Simulation summary

polar orthorhombic (Pca21) ZrO2 with Nd on 6.25% of the cation sites and compensating vacancies on 1.56% of the O sites, (111) film at +2% biaxial strain, one quasi-random Zr30Nd2O63 cell | r²SCAN+rVV10 | mean Bader charge of Nd 2.21 e | mean Bader charge of Zr 2.69 e | mean Bader charge of O -1.35 e